DFT results

Q: What does SevenNet-l3i5 (machine-learned potential) give for orthorhombic Mn2FeSn [#40]?
A: The formation energy is 0.1 eV per atom.

Task: estimate the PW91 result for rhombohedral Sc2O3 [#148] (remark: doubtful: it includes the strain energy of another functional's geometry).
Answer: formation energy -3.5 eV per atom
Experimentally, Sc2O3 (cubic, Ia-3) has a formation enthalpy of -1909 kJ/mol.

Task: estimate the LDA result for In4Ga4As4Bi3Sb [R3m].
Answer: formation energy -0.1 eV per atom

Task: estimate the SevenNet-0 (machine-learned potential) result for InGa4AlSb6 [Pm].
Answer: formation energy -0.1 eV per atom

Q: What does PBE give for orthorhombic Ni8As6BiSb [#42]?
A: The formation energy is -0.2 eV per atom.

Q: What does WC give for W2MoSi6 [Fmmm] (remark: doubtful: it includes the strain energy of another functional's geometry)?
A: The formation energy is -0.5 eV per atom.

Q: What does PBEsol give for V2CP MAX phase [P63/mmc]?
A: The formation energy is -0.8 eV per atom.

Task: estimate the PBEsol+D3(BJ) result for rhombohedral ordered In0.2Ga0.4Al0.4As [#160] (remark: doubtful: it includes the strain energy of another functional's geometry).
Answer: formation energy -0.3 eV per atom

Task: estimate the PBE+D3(BJ) result for hexagonal NbWS2Se2 [#187].
Answer: formation energy -0.8 eV per atom

Q: What does PBEsol give for cubic YLu3Ni4Sb4 [#215]?
A: The formation energy is -0.9 eV per atom.

Task: estimate the PET-MAD-S 1.6 (machine-learned potential) result for orthorhombic CaZnSnSe4 [#39].
Answer: formation energy -1.0 eV per atom

Task: estimate the PBEsol result for trigonal ordered ZnS0.5Se0.5 [#156].
Answer: formation energy -0.7 eV per atom

Task: estimate the SevenNet-0 (machine-learned potential) result for ε-Au3In.
Answer: formation energy -0.1 eV per atom

Task: estimate the AM05 result for HfZr3O8 [Immm] (remark: doubtful: it includes the strain energy of another functional's geometry).
Answer: formation energy -3.4 eV per atom

Task: estimate the r²SCAN result for orthorhombic PbGeSe2 [#26] (remark: doubtful: it includes the strain energy of another functional's geometry).
Answer: formation energy -0.4 eV per atom

Q: What does SevenNet-l3i5 (machine-learned potential) give for trigonal ScInGa2O6 [#164]?
A: The formation energy is -2.2 eV per atom.

Task: estimate the revPBE result for monoclinic ordered GeS0.5Te0.25Se0.25 [#7] (remark: doubtful: it includes the strain energy of another functional's geometry).
Answer: formation energy -0.1 eV per atom

Q: What does rev-vdW-DF2 give for an ultrathin sheet of tetragonal FeSe [#129] (1L) (remark: doubtful)?
A: The formation energy is -0.2 eV per atom.

Task: estimate the PET-OMAD-S (machine-learned potential) result for monoclinic ordered Si0.5Ge2.5C2 [#8].
Answer: formation energy 0.7 eV per atom

Q: What does PBE give for orthorhombic ordered Hf0.75Ti1.25N [#38] (remark: doubtful: it includes the strain energy of another functional's geometry)?
A: The formation energy is -1.3 eV per atom.

Q: What does optB88-vdW give for a sheet of ZnSiS3 [R3m] (1 layer)?
A: The formation energy is -0.6 eV per atom.

Task: estimate the PBEsol result for TiGe2O6 [C222].
Answer: formation energy -2.1 eV per atom

Q: What does PBEsol give for an ultrathin sheet of monoclinic ordered Hf0.5Ti0.5SSe [#6] (1L) (remark: doubtful: it includes the strain energy of another functional's geometry)?
A: The formation energy is -1.4 eV per atom.

Task: estimate the LDA result for cubic Y4CaCdSe8 [#216].
Answer: formation energy -1.7 eV per atom

Q: What does MS2 give for beta′-CuZn (remark: doubtful: it includes the strain energy of another functional's geometry)?
A: The formation energy is -0.1 eV per atom.
Measurements on CuZn (Pm-3m) find a formation enthalpy of -23 kJ/mol, or -0.12 eV/atom.

Q: What does MACE-MPA-0 (machine-learned potential) give for orthorhombic ordered Cd0.4Zn0.6O [#44]?
A: The formation energy is -1.4 eV per atom.

Task: estimate the LDA result for an ultrathin sheet of monoclinic Sn2GeSSe5 [#8] (1L) (remark: doubtful: it includes the strain energy of another functional's geometry).
Answer: formation energy -0.2 eV per atom

Q: What does MS2 give for InGa5P3SbAs2 [Pm] (remark: doubtful: it includes the strain energy of another functional's geometry)?
A: The formation energy is -0.3 eV per atom.

Task: estimate the SCAN result for monoclinic In6PAs5 [#6] (remark: doubtful: it includes the strain energy of another functional's geometry).
Answer: formation energy -0.3 eV per atom

Task: estimate the r²SCAN result for Ge5Si2C [P3m1] (remark: doubtful: it includes the strain energy of another functional's geometry).
Answer: formation energy 0.3 eV per atom

Q: What does rSCAN give for orthorhombic Ti2Co3GeSi3 [#38] (remark: doubtful: it includes the strain energy of another functional's geometry)?
A: The formation energy is -0.4 eV per atom.

Q: What does r2SCAN+D4 give for a sheet of BiSbSeTe2 [C2/m] (1 layer) (remark: doubtful: it includes the strain energy of another functional's geometry)?
A: The formation energy is -0.2 eV per atom.